DFT results

[GW (G0W0 from r²SCAN)] H₂Zn₂O₃ [P-3m1, trigonal]: calculated band gap = 3.69 eV
[r²SCAN] Cd₂Hg₄S₃Se₃ [P3m1, trigonal], +3.6% biaxial strain parallel to (0001), zero out-of-plane strain: calculated band gap = 0.00 eV